Simulation summary

formula & theory & remark & result \\
\hline
NO_Se defect in free-standing single-layer 2H-WSe$_{2}$ & HSE06 & a lower bound, as the guest's own compounds aren't counted; not checked against measurements & formation energy of the neutral defect under W-rich conditions, with N from N$_{2}$ gas and O from O$_{2}$ gas 0.56 eV; formation energy of the neutral defect under Se-rich conditions, with N from N$_{2}$ gas and O from O$_{2}$ gas 1.54 eV \\
O on S's site beside O on S's site in the same plane in free-standing monolayer 2H-MoS2 & HSE06 & a lower bound, as the guest's own compounds aren't counted; not checked against measurements & E$_{form}$ of the neutral defect, Mo-rich, O reference: O$_{2}$ gas -4.93 eV; E$_{form}$ of the neutral defect, S-rich, O reference: O$_{2}$ gas -2.00 eV \\